Calculations on the reaction [C2H5O]* + HfCp(NMe2)3 → NMe2* + [C2H5O]Hf(C5H5)(NMe2)2 (HfCp(NMe2)3 = (cyclopentadienyl)tris(dimethylamido)hafnium) at a full inhibitor layer of ethanol (bound by EtOH → C2H5O* + ½ H2; 4.7 per nm²), less one molecule per cell, on clean Cu(111) surface (simulation cell cross-section 1.48 nm²) with rev-vdW-DF2//r²SCAN+rVV10 (remark: not checked against measurements) yield an adsorbed-product state energy with respect to the isolated reactants of -0.95 eV and an overall reaction energy, separated reactants to separated products of -0.25 eV.
Calculations on the reaction Ru(EtCp)2 → C14H17Ru* + H* (by C-H scission; Ru(EtCp)2 = bis(ethylcyclopentadienyl)ruthenium) at a full inhibitor layer of methanethiol (bound by MeSH → CH3S* + ½ H2; 6.3 per nm²) on bare Ru(0001) (1.57 nm² cell, gas at 10 Pa) with transition-state theory on optB88-vdW//r²SCAN+rVV10 (remark: not checked against measurements; a spectator ligand has slipped on or left its metal; assumes that the H is carried off; the inhibitors move aside, over an unknown barrier; with estimated vibrations) yield a log₁₀ of the net reaction rate per surface site (s⁻¹) at 150 °C, side reactions ignored of -33.4, a log₁₀ of the net reaction rate per surface site (s⁻¹) at 250 °C, side reactions ignored of -27.3 and a log₁₀ of the net reaction rate per surface site (s⁻¹) at 350 °C, side reactions ignored of -23.2.
With LAK on r²SCAN geometries, we obtain for an O atom (bonded to 2 In and 1 Ga at 1.92 to 2.14 Å) in amorphous InGaZnO4 of low density (5.53 g/cm³) (defect-free, quenched sample 4) (remark: such values missed their lab check; a learned potential made the glass) a C_Q(¹⁷O) of 4.31 MHz.
With RPBE, we obtain for interstitial H at the Σ3 (112)[1-10] symmetric tilt grain boundary in L12 Al3Sc (area per solute atom of 1.64 nm²) (remark: not checked against measurements; the cut leaves faces that lie above the crystal's plain ones) a ΔW$_{sep}$ per solute atom (Rice-Wang), solute at the most stable site of either fracture surface, negative for embrittlement of -0.72 eV.
Calculations on a Mo-on-In substitution (MoIn) in cubic indium(III) oxide (global-minimum configuration found for each charge state) with r2SCAN (remark: the supercell may bias an open shell's anisotropy; not checked against measurements) yield a lowest eigenvalue of the elastic dipole tensor in charge state +2, with the Fermi level at the VBM (positive for lattice expansion) of -3.1 eV, an intermediate principal component of the defect elastic dipole in charge state +2, Fermi energy at the valence-band maximum, positive for a defect that expands the host of -2.8 eV and a largest eigenvalue of the defect force-dipole tensor at charge +2, with the Fermi level at the valence band edge (positive when the defect expands the lattice) of -0.1 eV.
Calculations on antipolar orthorhombic (Pbca) Hf0.5Zr0.5O2 with Ni on 9.38% of the cation sites and compensating vacancies on 4.69% of the O sites (stress-free, one quasi-random Zr15Hf14Ni3O61 cell) with r2SCAN (remark: not checked against measurements; an electronic state is unsure) yield a shortest cell edge in the pseudocubic setting of 5.034 Å, a median of the three pseudocubic lattice parameters of 5.096 Å and a longest pseudocubic axis of 5.202 Å.
With r²SCAN+rVV10, we obtain for polar orthorhombic (Pca21) HfO2 with La on 6.25% of the cation sites and Ta on 6.25% of the cation sites ((001) film at +2% biaxial strain, one quasi-random Hf28La2Ta2O64 cell) an effective CN of O of 3.2 and a d$_{mean}$(O), bond length of 2.140 Å.
Calculations on an isolated neutral N–Ag atom pair (b = 0 trajectory on the lowest electronic state found, as a function of relative translational energy) with scalar-relativistic PBE0 (remark: not checked against measurements) yield a minimum approach distance at an energy of 1000 eV of 0.4355 Å and a minimum approach distance at an energy of 3000 eV of 0.2812 Å.
Calculations on an In atom (bonded to 5 O; 3.66 Å from the defect) at an O vacancy holding one H (charge +1; as H on metal; the missing O was bonded to 1 In, 2 Ga and 1 Zn; nearest metals Ga at 1.8 Å, In at 2.0 Å, Ga at 2.5 Å, Zn at 2.6 Å and Ga at 3.7 Å) in a-In–Ga–Zn–O with cation ratio In:Ga:Zn = 1:2:1 with HSE06 on r²SCAN geometries (remark: such values missed their lab check, which had only other elements; a learned potential made the glass) yield a ¹¹⁵In nuclear quadrupole coupling constant (C_Q) of -325 MHz.
Calculations on wurtzite Al0.83Sc0.17N with O on 6.25% of the anion sites and compensating vacancies on 2.08% of the cation sites (stress-free, one quasi-random Al39Sc8N45O3 cell, single domain) with r²SCAN+rVV10 (remark: not checked against measurements) yield an elastic constant C$_{11}$ of 339 GPa, an elastic constant C$_{12}$ of 142 GPa, an elastic constant C$_{13}$ of 121 GPa, an elastic constant C$_{33}$ of 266 GPa and an elastic constant C$_{44}$ of 107 GPa.
With LDA, we obtain for rutile TiO$_2$ with 3 Ti replaced by Sn in a supercell of 8 formula units (1 SQS, σ$_{ij}$ = 0, SG Imm2, ideal rutile axes, a ≤ b) (remark: not checked against measurements; functionals give different space groups; the cell is polar, so this may be a frozen ferroelectric's response; undoped rutile TiO2 comes out much too soft; includes local shifts around the defects) a polarization estimated from nominal ionic charges of 7.5 μC cm⁻².
Calculations on SiF2 adsorbed on Mo(321) with detailed balance with unit sticking on r²SCAN+rVV10//rev-vdW-DF2 (remark: the same calculation in rev-vdW-DF2 missed its lab check on binding energies) yield a log10 of the rate constant for desorption in s⁻¹ at 200 °C of -19.8, a log10 of the rate constant for desorption in s⁻¹ at 300 °C of -13.5 and a log10 of the rate constant for desorption in s⁻¹ at 400 °C of -9.0.
Calculations on the reaction [C6H4N3]* + Ru(tmm)(CO)3 → [C6H4N3]Ru(tmm)(CO)2* + CO (Ru(tmm)(CO)3 = tricarbonyl(trimethylenemethane)ruthenium) at a full inhibitor layer of benzotriazole (bound by benzotriazole + OH* → C6H4N3* + H2O; 2.1 per nm²) on amorphous SiO$_2$ with 4.1×10¹⁴ OH/cm² (simulation cell cross-section 1.45 nm²) with rev-vdW-DF2//r²SCAN+rVV10 (remark: not checked against measurements; one patch of a glass that a learned potential made; the separated products may be too high; the slab has a lower form) yield an overall reaction energy, separated reactants to separated products of 0.52 eV.
Calculations on SiMe4 adsorbed on a free sheet of graphene (coverage 0.77 × 10¹⁴ cm⁻², molecular state) with r²SCAN+rVV10 in VASP (remark: not checked against measurements) yield an adsorption energy (negative if bound) of -0.33 eV.
With HSE06-D3//r²SCAN+rVV10, we obtain for HBr on Si(100)(2×1) with a single NH$_2$ and a single H on each dimer, the NH$_2$ groups aligned on one side of the row (coverage 0.85 × 10¹⁴ cm⁻², molecular state) (remark: not checked against measurements; at best metastable, as a reacted form is lower in r2SCAN+rVV10) an adsorption energy (negative if bound) of -0.32 eV.
With LDA, we obtain for yttrium- and scandium-doped Pca2_1 HfO$_2$ with the two dopants on 3.12% and 3.12% of the cation sites respectively and 1.56% of the O sites vacant for charge compensation (0 GPa, Hf$_{30}$YScO$_{63}$ quasirandom supercell, single configuration) (remark: not checked against measurements) a tr(ε$_∞$)/3 of 5.10.
With r²SCAN+rVV10, we obtain for polar orthorhombic (Pca21) Hf0.5Zr0.5O2 with Mo on 12.5% of the cation sites and compensating vacancies on 6.25% of the cation sites (stress-free, one quasi-random Zr14Hf12Mo4O64 cell, uniform polarization reversal through the tetragonal structure) (remark: the tetragonal structure is distorted) a transition-state volume per cation of 33.61 Å3 and a calculated bandgap energy (at the transition state) of 2.0 eV.
With rev-vdW-DF2, we obtain for MeOH adsorbed on Ir(111), with a quarter layer of O in fcc hollows (2×2) (coverage 0.98 × 10¹⁴ cm⁻², molecular state) a shortest bond from adsorbate O to surface Ir of 2.23 Å.
Calculations on an extra F atom at the dangling bond of a Si atom bound to three O atoms near the interface of SiO$_2$ on the (0001) and (000-1) faces of 4H-SiC (4.6 Å into the amorphous SiO$_2$ from interface 1, the Si face (0001) of 4H-SiC against SiO$_2$) with r2SCAN (remark: one site in one model; shallow levels aren't counted; a lower structure may be missing) yield an energetically favored charge state across the whole 4H-SiC bandgap of 0.00 e.
Calculations on a C atom (in C6H15HfN2; bonded to 2 H, N and C) of the adsorbed product of the step O-Hf(NEtMe)3* → O-Hf(NEtMe)(NMeCHMe)* + HNEtMe (earlier: Hf(NEtMe)4 binds at O-H and loses NEtMe as HNEtMe) on monoclinic HfO$_2$($\bar{1}$11) hydroxylated to 2.3 bridged and 2.3 terminal OH groups/nm² (adsorbate coverage of 0.76 per nm²) with PBEsol ΔSCF on r²SCAN+rVV10 geometries (remark: not checked against measurements; the product may have lower forms) yield an E$_B$(C 1s) − E$_B$(C 1s of C bonded to 2 H, N and C in gas-phase Hf(NEtMe)4) of -0.13 eV.
Calculations on gallium vacancies in alpha-gallium(III) oxide in R$\bar{3}$c (defect charge of -3) with r2SCAN (remark: a lower structure may have been missed; this charge state may not be the stable one) yield a vacancy–O distance (3 nearest O atoms) of 2.08 Å and a distance of the 4th through 6th closest oxygen atoms from the vacancy center of 2.24 Å.
Calculations on Sr-doped tetragonal (P42/nmc) Hf$_{0.5}$Zr$_{0.5}$O$_2$ with Sr on 3.12% of cation sites and compensating vacancies on 1.56% of O sites (0 GPa, Zr$_{16}$Hf$_{15}$SrO$_{63}$ quasirandom supercell, single configuration) with PBEsol (remark: not checked against measurements) yield a shortest cell edge in the pseudocubic setting of 5.078 Å, a median of the three pseudocubic lattice parameters of 5.081 Å and a longest pseudocubic axis of 5.174 Å.
Calculations on gaseous MeOH (name: methanol) with binary-encounter-Bethe (BEB) theory on Hartree-Fock orbitals with an ωB97M-V threshold (remark: not checked against measurements) yield a rate coefficient for ionization by electron impact (Maxwell–Boltzmann distribution, k_BT_e = 2 eV) of 5.8e-17 m³/s, a rate coefficient for ionization by electron impact (Maxwell–Boltzmann distribution, k_BT_e = 3 eV) of 5.7e-16 m³/s, a rate coefficient for ionization by electron impact (Maxwell–Boltzmann distribution, k_BT_e = 5 eV) of 4.5e-15 m³/s and a rate coefficient for ionization by electron impact (Maxwell–Boltzmann distribution, k_BT_e = 10 eV) of 2.7e-14 m³/s.
With HSE06 on r²SCAN geometries, we obtain for an O atom (bonded to 2 In, 1 Ga and 1 Zn; 2.89 Å from the defect) at an O vacancy holding one H (charge -1; as H on metal; the missing O was bonded to 3 In and 1 Zn; nearest metals Zn at 1.9 Å, In at 2.2 Å, In at 2.2 Å, In at 2.8 Å and Zn at 3.5 Å) in a-In–Ga–Zn–O with cation ratio In:Ga:Zn = 2:1:1 (remark: such values missed their lab check; a learned potential made the glass; it may ionize in a larger cell; metals trap two of the electrons, and in HSE06 such forms are almost never as stable as charge +1) a C_Q(¹⁷O) of -2.30 MHz.
Calculations on an interstitial C atom at the TiN(111)/Al$_3$Sc(111) coincidence interface with Ti termination on the TiN side (solute coverage 1 atom per 0.87 nm², 1:4 coincidence cell, 0° rotation, TiN strained -3.4% and -3.4%) with RPBE (remark: the same calculation in r2SCAN missed its lab check; an idealized interface, with no sites tried inside the TiN; the conductor would break within itself first) yield a solute-induced change in the work of separation per solute atom in the Rice-Wang model, solute on the TiN side after fracture (negative = embrittling) of -0.33 eV.
Calculations on a layer of adsorbed SiCl on silicon-terminated Mo$_3$Si (110) (cell cross-section 1.35 nm^2) with optB88-vdW//rev-vdW-DF2 (remark: not checked against measurements) yield an adlayer energy of formation normalized per adsorbate, 9.6 adsorbates per nm², reference gases SiH$_4$, HCl and H$_2$ of -1.11 eV and an adlayer energy of formation normalized per adsorbate, 11.8 adsorbates per nm², reference gases SiH$_4$, HCl and H$_2$ of -0.91 eV.
Calculations on an isolated Ir adatom on W(110) with a 0.5 ML (2×1) overlayer of O occupying threefold hollow sites with transition-state theory on RPBE with r²SCAN+rVV10's prefactor (remark: the same calculation in r2SCAN+rVV10 missed its lab check on barriers; the prefactor is assumed, and may be tenfold off) yield a rate constant k$_{hop}$(25 °C) per path, second easiest direction of 1.5e-27 s⁻¹, a rate constant k$_{hop}$(100 °C) per path, second easiest direction of 1.1e-19 s⁻¹, a rate constant k$_{hop}$(250 °C) per path, second easiest direction of 9.8e-11 s⁻¹ and a rate constant k$_{hop}$(400 °C) per path, second easiest direction of 9e-06 s⁻¹.
Calculations on the reaction N-H* + HfCl4 → N-HfCl3* + HCl at a full inhibitor layer of dichlorodimethylsilane (bound by SiMe2Cl2 + H* → SiC2H6Cl* + HCl; 2.6 per nm²) on a-Si$_3$N$_4$ surface bearing 4.3 NH$_2$ groups and 4.3 NH groups per nm² (1.16 nm² supercell, gas pressure 10 Pa) with transition-state theory on HSE06-D3(BJ)//r²SCAN+rVV10 (remark: not checked against measurements; its edge-sharing tetrahedra may be unusually reactive; one patch of a glass that a learned potential made; the slab has a lower form; with estimated vibrations) yield a log₁₀ of the net reaction rate per surface site (s⁻¹) at 150 °C, side reactions ignored of -7.4, a log₁₀ of the net reaction rate per surface site (s⁻¹) at 250 °C, side reactions ignored of -6.5 and a log₁₀ of the net reaction rate per surface site (s⁻¹) at 350 °C, side reactions ignored of -5.8.
With HSE06, we obtain for the Ge-vacancy pair (GeGa–VGa) in wurtzite gallium(III) nitride (charge 0, spin 1, about C1 symmetry, nucleus: Ge with 4 N at 1.79 to 1.91 Å, part of the defect, 5.12 Å from the atom with the most spin) a nuclear quadrupole coupling constant C$_Q$ of ⁷³Ge of 37.7 MHz, an EFG asymmetry parameter η of 0.19 and an atomic spin population (Voronoi partitioning) of 0.000 electrons.
With HSE06 on r²SCAN geometries, we obtain for an O atom (bonded to 2 In and 2 Zn; 3.03 Å from the defect) at an O vacancy (charge +2; the missing O was bonded to 1 In, 1 Ga and 2 Zn; nearest metals Zn at 1.8 Å, In at 2.3 Å, Zn at 2.5 Å, Zn at 3.0 Å and Ga at 3.1 Å) in amorphous In-Ga-Zn oxide (In:Ga:Zn = 1:1:2) (remark: such values missed their lab check; a learned potential made the glass; includes a lasting rearrangement of the glass; the sign means little, as η is near 1) a C_Q(¹⁷O) of 2.79 MHz.
With ωB97M-V//ωB97X-D3(BJ), we obtain for the gas-phase fragmentation of precursor ion Ir(SiH$_3$)(CO)$_4$⁺ to product ion Ir(CO)$_4$⁺ and neutral SiH$_3$ (remark: not checked against measurements) a 0 K dissociation energy of 1.91 eV.
With r2SCAN, we obtain for S substituting for Sc at the metastable form of the coincidence interface of Al3Sc(111) with N-terminated wurtzite AlN(000-1) (preferred site, area per solute 1.16 nm², surface cell ratio 4:13, relative rotation 13.9°, residual AlN strain 3.2% / 3.2%) (remark: an idealized interface, with no sites tried inside the AlN; the clean interface may be only metastable) a nearest Al neighbour distance from the S solute of 2.35 Å, a nearest Sc neighbour distance from the S solute of 2.47 Å, a nearest N neighbour distance from the S solute of 3.22 Å, a Bader charge of the S solute of -1.59 e and a Voronoi cell volume of the S solute of 20.3 Å3.